{"formula": "SrZrSiO5", "sg": "C2/c", "xc": "r²SCAN shifted to the HSE06 gap", "direct-transition absorption onset at α = 1 × 10⁴ cm⁻¹ [eV]": 6.37, "calculated E_onset − Eg [eV]": 0.27, "direct-transition absorption onset at α = 10 × 10⁴ cm⁻¹ [eV]": 6.69, "direct optical absorption coefficient α at λ = 589 nm [per μm]": 0.00, "η_max of an ideal 0.5 μm thick solar cell (direct transitions only) [%]": 0.0}
{"formula": "AsFr2NaO4", "sg": "P21/m", "xc": "r²SCAN shifted to the HSE06 gap", "direct-transition absorption onset at α = 1 × 10⁴ cm⁻¹ [eV]": 5.74, "calculated E_onset − Eg [eV]": 0.65, "direct-transition absorption onset at α = 10 × 10⁴ cm⁻¹ [eV]": 6.45, "direct optical absorption coefficient α at λ = 589 nm [per μm]": 0.00, "η_max of an ideal 0.5 μm thick solar cell (direct transitions only) [%]": 0.0}
{"formula": "Ca3Si2O7", "sg": "Ima2", "xc": "r²SCAN shifted to the HSE06 gap", "direct-transition absorption onset at α = 1 × 10⁴ cm⁻¹ [eV]": 6.95, "calculated E_onset − Eg [eV]": 0.51, "direct-transition absorption onset at α = 10 × 10⁴ cm⁻¹ [eV]": 7.71, "direct optical absorption coefficient α at λ = 589 nm [per μm]": 0.00, "η_max of an ideal 0.5 μm thick solar cell (direct transitions only) [%]": 0.0}
{"formula": "AsH2LiO4", "sg": "Pna21", "xc": "r²SCAN shifted to the HSE06 gap", "direct-transition absorption onset at α = 1 × 10⁴ cm⁻¹ [eV]": 6.55, "calculated E_onset − Eg [eV]": 0.25, "direct-transition absorption onset at α = 10 × 10⁴ cm⁻¹ [eV]": 7.29, "direct optical absorption coefficient α at λ = 589 nm [per μm]": 0.00, "η_max of an ideal 0.5 μm thick solar cell (direct transitions only) [%]": 0.0}
{"formula": "B3H4NO5", "sg": "C2/c", "xc": "r²SCAN shifted to the HSE06 gap", "direct-transition absorption onset at α = 1 × 10⁴ cm⁻¹ [eV]": 8.47, "calculated E_onset − Eg [eV]": 0.78, "direct-transition absorption onset at α = 10 × 10⁴ cm⁻¹ [eV]": 9.23, "direct optical absorption coefficient α at λ = 589 nm [per μm]": 0.00, "η_max of an ideal 0.5 μm thick solar cell (direct transitions only) [%]": 0.0}
{"formula": "CaO3Sr2", "sg": "P-3m1", "xc": "r²SCAN shifted to the HSE06 gap", "direct-transition absorption onset at α = 1 × 10⁴ cm⁻¹ [eV]": 5.07, "calculated E_onset − Eg [eV]": 0.20, "direct-transition absorption onset at α = 10 × 10⁴ cm⁻¹ [eV]": 5.31, "direct optical absorption coefficient α at λ = 589 nm [per μm]": 0.00, "η_max of an ideal 0.5 μm thick solar cell (direct transitions only) [%]": 0.0}
{"formula": "AsCl6KPb", "sg": "P312", "xc": "r²SCAN+rVV10 shifted to the HSE06 gap", "direct-transition absorption onset at α = 1 × 10⁴ cm⁻¹ [eV]": 4.03, "calculated E_onset − Eg [eV]": 0.14, "direct-transition absorption onset at α = 10 × 10⁴ cm⁻¹ [eV]": 4.27, "direct optical absorption coefficient α at λ = 589 nm [per μm]": 0.00, "η_max of an ideal 0.5 μm thick solar cell (direct transitions only) [%]": 0.0}
{"formula": "Cl5KMgMn", "sg": "C2/c", "xc": "r²SCAN+U+rVV10 shifted to the HSE06 gap", "direct-transition absorption onset at α = 1 × 10⁴ cm⁻¹ [eV]": 5.91, "calculated E_onset − Eg [eV]": 0.18, "direct-transition absorption onset at α = 10 × 10⁴ cm⁻¹ [eV]": 6.59, "direct optical absorption coefficient α at λ = 589 nm [per μm]": 0.00, "η_max of an ideal 0.5 μm thick solar cell (direct transitions only) [%]": 0.0}
{"formula": "B6F2Li2O9", "sg": "Cc", "xc": "r²SCAN shifted to the HSE06 gap", "direct-transition absorption onset at α = 1 × 10⁴ cm⁻¹ [eV]": 8.68, "calculated E_onset − Eg [eV]": 0.57, "direct-transition absorption onset at α = 10 × 10⁴ cm⁻¹ [eV]": 8.86, "direct optical absorption coefficient α at λ = 589 nm [per μm]": 0.00, "η_max of an ideal 0.5 μm thick solar cell (direct transitions only) [%]": 0.0}
{"formula": "C15H9F3O2", "sg": "P21", "xc": "r²SCAN+rVV10 shifted to the HSE06 gap", "direct-transition absorption onset at α = 1 × 10⁴ cm⁻¹ [eV]": 4.07, "calculated E_onset − Eg [eV]": 0.04, "direct-transition absorption onset at α = 10 × 10⁴ cm⁻¹ [eV]": 4.09, "direct optical absorption coefficient α at λ = 589 nm [per μm]": 0.00, "η_max of an ideal 0.5 μm thick solar cell (direct transitions only) [%]": 0.0}
{"formula": "Ba6F34Mg11", "sg": "P-1", "xc": "r²SCAN shifted to the HSE06 gap", "direct-transition absorption onset at α = 1 × 10⁴ cm⁻¹ [eV]": 9.62, "calculated E_onset − Eg [eV]": 0.58, "direct-transition absorption onset at α = 10 × 10⁴ cm⁻¹ [eV]": 10.33, "direct optical absorption coefficient α at λ = 589 nm [per μm]": 0.00, "η_max of an ideal 0.5 μm thick solar cell (direct transitions only) [%]": 0.0}
{"formula": "parakeldyshite (Na2O7Si2Zr)", "sg": "P-1", "xc": "r²SCAN shifted to the HSE06 gap", "direct-transition absorption onset at α = 1 × 10⁴ cm⁻¹ [eV]": 6.83, "calculated E_onset − Eg [eV]": 0.32, "direct-transition absorption onset at α = 10 × 10⁴ cm⁻¹ [eV]": 7.01, "direct optical absorption coefficient α at λ = 589 nm [per μm]": 0.00, "η_max of an ideal 0.5 μm thick solar cell (direct transitions only) [%]": 0.0}
{"formula": "C8H22I6N2Sn2", "sg": "C2/c", "xc": "r²SCAN+rVV10 shifted to the HSE06 gap", "direct-transition absorption onset at α = 1 × 10⁴ cm⁻¹ [eV]": 3.09, "calculated E_onset − Eg [eV]": 0.10, "direct-transition absorption onset at α = 10 × 10⁴ cm⁻¹ [eV]": 3.15, "direct optical absorption coefficient α at λ = 589 nm [per μm]": 0.00, "η_max of an ideal 0.5 μm thick solar cell (direct transitions only) [%]": 3.5}
{"formula": "Al4B6Ba3FK3Li2O20", "sg": "P-62c", "xc": "r²SCAN shifted to the HSE06 gap", "direct-transition absorption onset at α = 1 × 10⁴ cm⁻¹ [eV]": 6.84, "calculated E_onset − Eg [eV]": 0.95, "direct-transition absorption onset at α = 10 × 10⁴ cm⁻¹ [eV]": 7.92, "direct optical absorption coefficient α at λ = 589 nm [per μm]": 0.00, "η_max of an ideal 0.5 μm thick solar cell (direct transitions only) [%]": 0.0}
{"formula": "C8H14N4S", "sg": "P-1", "xc": "r²SCAN+rVV10 shifted to the HSE06 gap", "direct-transition absorption onset at α = 1 × 10⁴ cm⁻¹ [eV]": 4.49, "calculated E_onset − Eg [eV]": 0.01, "direct-transition absorption onset at α = 10 × 10⁴ cm⁻¹ [eV]": 4.64, "direct optical absorption coefficient α at λ = 589 nm [per μm]": 0.00, "η_max of an ideal 0.5 μm thick solar cell (direct transitions only) [%]": 0.0}
{"formula": "Ba3Mo2N8Sr3", "sg": "P212121", "xc": "r²SCAN shifted to the HSE06 gap", "direct-transition absorption onset at α = 1 × 10⁴ cm⁻¹ [eV]": 3.19, "calculated E_onset − Eg [eV]": 0.06, "direct-transition absorption onset at α = 10 × 10⁴ cm⁻¹ [eV]": 3.48, "direct optical absorption coefficient α at λ = 589 nm [per μm]": 0.00, "η_max of an ideal 0.5 μm thick solar cell (direct transitions only) [%]": 2.9}
{"formula": "I2KTl", "sg": "R-3m", "xc": "r²SCAN shifted to the HSE06 gap with spin–orbit coupling", "direct-transition absorption onset at α = 1 × 10⁴ cm⁻¹ [eV]": 3.44, "calculated E_onset − Eg [eV]": 0.09, "direct-transition absorption onset at α = 10 × 10⁴ cm⁻¹ [eV]": 3.88, "direct optical absorption coefficient α at λ = 589 nm [per μm]": 0.00, "η_max of an ideal 0.5 μm thick solar cell (direct transitions only) [%]": 1.6}
{"formula": "Na3Cr(BO3)(PO4)", "sg": "P21/m", "xc": "r²SCAN+U shifted to the HSE06 gap", "direct-transition absorption onset at α = 1 × 10⁴ cm⁻¹ [eV]": 5.38, "calculated E_onset − Eg [eV]": 0.22, "direct-transition absorption onset at α = 10 × 10⁴ cm⁻¹ [eV]": 6.24, "direct optical absorption coefficient α at λ = 589 nm [per μm]": 0.00, "η_max of an ideal 0.5 μm thick solar cell (direct transitions only) [%]": 0.0}
{"formula": "C7H4N3OTl", "sg": "P21/c", "xc": "r²SCAN+rVV10 shifted to the HSE06 gap", "direct-transition absorption onset at α = 1 × 10⁴ cm⁻¹ [eV]": 3.00, "calculated E_onset − Eg [eV]": 0.08, "direct-transition absorption onset at α = 10 × 10⁴ cm⁻¹ [eV]": 3.03, "direct optical absorption coefficient α at λ = 589 nm [per μm]": 0.00, "η_max of an ideal 0.5 μm thick solar cell (direct transitions only) [%]": 4.4}
{"formula": "Cl3CrCs", "sg": "C2/c", "xc": "r²SCAN+U+rVV10 shifted to the HSE06 gap", "direct-transition absorption onset at α = 1 × 10⁴ cm⁻¹ [eV]": 3.34, "calculated E_onset − Eg [eV]": 0.05, "direct-transition absorption onset at α = 10 × 10⁴ cm⁻¹ [eV]": 5.92, "direct optical absorption coefficient α at λ = 589 nm [per μm]": 0.00, "η_max of an ideal 0.5 μm thick solar cell (direct transitions only) [%]": 0.8}
{"formula": "K2Ca2NpO6", "sg": "C2/m", "xc": "r²SCAN shifted to the HSE06 gap", "direct-transition absorption onset at α = 1 × 10⁴ cm⁻¹ [eV]": 5.37, "calculated E_onset − Eg [eV]": 1.03, "direct-transition absorption onset at α = 10 × 10⁴ cm⁻¹ [eV]": 5.46, "direct optical absorption coefficient α at λ = 589 nm [per μm]": 0.00, "η_max of an ideal 0.5 μm thick solar cell (direct transitions only) [%]": 0.0}
{"formula": "Cs2O5Rb4Zn2", "sg": "C2/m", "xc": "r²SCAN shifted to the HSE06 gap", "direct-transition absorption onset at α = 1 × 10⁴ cm⁻¹ [eV]": 3.12, "calculated E_onset − Eg [eV]": 0.13, "direct-transition absorption onset at α = 10 × 10⁴ cm⁻¹ [eV]": 4.66, "direct optical absorption coefficient α at λ = 589 nm [per μm]": 0.00, "η_max of an ideal 0.5 μm thick solar cell (direct transitions only) [%]": 3.1}
{"formula": "struvite-type RbMgAsO4·6H2O", "xc": "r²SCAN+rVV10 shifted to the HSE06 gap", "direct-transition absorption onset at α = 1 × 10⁴ cm⁻¹ [eV]": 7.07, "calculated E_onset − Eg [eV]": 0.74, "direct-transition absorption onset at α = 10 × 10⁴ cm⁻¹ [eV]": 7.45, "direct optical absorption coefficient α at λ = 589 nm [per μm]": 0.00, "η_max of an ideal 0.5 μm thick solar cell (direct transitions only) [%]": 0.0}
{"formula": "Cs2Pd(NO2)2Cl2", "sg": "P-1", "xc": "r²SCAN shifted to the HSE06 gap", "direct-transition absorption onset at α = 1 × 10⁴ cm⁻¹ [eV]": 4.18, "calculated E_onset − Eg [eV]": 0.17, "direct-transition absorption onset at α = 10 × 10⁴ cm⁻¹ [eV]": 4.27, "direct optical absorption coefficient α at λ = 589 nm [per μm]": 0.00, "η_max of an ideal 0.5 μm thick solar cell (direct transitions only) [%]": 0.0}
{"formula": "CsPmSiO4", "sg": "P21/m", "xc": "r²SCAN shifted to the HSE06 gap", "remark": "4f levels left out", "direct-transition absorption onset at α = 1 × 10⁴ cm⁻¹ [eV]": 6.46, "calculated E_onset − Eg [eV]": 0.22, "direct-transition absorption onset at α = 10 × 10⁴ cm⁻¹ [eV]": 7.23, "direct optical absorption coefficient α at λ = 589 nm [per μm]": 0.00, "η_max of an ideal 0.5 μm thick solar cell (direct transitions only) [%]": 0.0}
{"formula": "AgBiC2O6", "sg": "C2/c", "xc": "r²SCAN shifted to the HSE06 gap with spin–orbit coupling", "direct-transition absorption onset at α = 1 × 10⁴ cm⁻¹ [eV]": 4.05, "calculated E_onset − Eg [eV]": 0.17, "direct-transition absorption onset at α = 10 × 10⁴ cm⁻¹ [eV]": 4.19, "direct optical absorption coefficient α at λ = 589 nm [per μm]": 0.00, "η_max of an ideal 0.5 μm thick solar cell (direct transitions only) [%]": 0.0}
{"formula": "Li4MnO6W", "sg": "C2", "xc": "r²SCAN+U shifted to the HSE06 gap", "direct-transition absorption onset at α = 1 × 10⁴ cm⁻¹ [eV]": 2.84, "calculated E_onset − Eg [eV]": 0.17, "direct-transition absorption onset at α = 10 × 10⁴ cm⁻¹ [eV]": 3.05, "direct optical absorption coefficient α at λ = 589 nm [per μm]": 0.00, "η_max of an ideal 0.5 μm thick solar cell (direct transitions only) [%]": 5.7}
{"formula": "ClH4N", "sg": "P63mc", "xc": "r²SCAN+rVV10 shifted to the HSE06 gap", "direct-transition absorption onset at α = 1 × 10⁴ cm⁻¹ [eV]": 6.59, "calculated E_onset − Eg [eV]": 0.15, "direct-transition absorption onset at α = 10 × 10⁴ cm⁻¹ [eV]": 7.01, "direct optical absorption coefficient α at λ = 589 nm [per μm]": 0.00, "η_max of an ideal 0.5 μm thick solar cell (direct transitions only) [%]": 0.0}
{"formula": "Ca2O6PuRb3", "sg": "C2/m", "xc": "r²SCAN shifted to the HSE06 gap", "direct-transition absorption onset at α = 1 × 10⁴ cm⁻¹ [eV]": 4.67, "calculated E_onset − Eg [eV]": 1.52, "direct-transition absorption onset at α = 10 × 10⁴ cm⁻¹ [eV]": 5.27, "direct optical absorption coefficient α at λ = 589 nm [per μm]": 0.00, "η_max of an ideal 0.5 μm thick solar cell (direct transitions only) [%]": 0.3}
{"formula": "BaMgNa2O8P2", "sg": "P-3m1", "xc": "r²SCAN shifted to the HSE06 gap", "direct-transition absorption onset at α = 1 × 10⁴ cm⁻¹ [eV]": 7.38, "calculated E_onset − Eg [eV]": 0.50, "direct-transition absorption onset at α = 10 × 10⁴ cm⁻¹ [eV]": 8.54, "direct optical absorption coefficient α at λ = 589 nm [per μm]": 0.00, "η_max of an ideal 0.5 μm thick solar cell (direct transitions only) [%]": 0.0}
{"formula": "Ag5BiF8", "sg": "I-4", "xc": "r²SCAN shifted to the HSE06 gap", "direct-transition absorption onset at α = 1 × 10⁴ cm⁻¹ [eV]": 3.70, "calculated E_onset − Eg [eV]": 0.30, "direct-transition absorption onset at α = 10 × 10⁴ cm⁻¹ [eV]": 4.20, "direct optical absorption coefficient α at λ = 589 nm [per μm]": 0.00, "η_max of an ideal 0.5 μm thick solar cell (direct transitions only) [%]": 0.5}
{"formula": "Br2Cl2HgK2", "sg": "Pbam", "xc": "r²SCAN+rVV10 shifted to the HSE06 gap", "direct-transition absorption onset at α = 1 × 10⁴ cm⁻¹ [eV]": 3.81, "calculated E_onset − Eg [eV]": 0.53, "direct-transition absorption onset at α = 10 × 10⁴ cm⁻¹ [eV]": 4.06, "direct optical absorption coefficient α at λ = 589 nm [per μm]": 0.00, "η_max of an ideal 0.5 μm thick solar cell (direct transitions only) [%]": 0.6}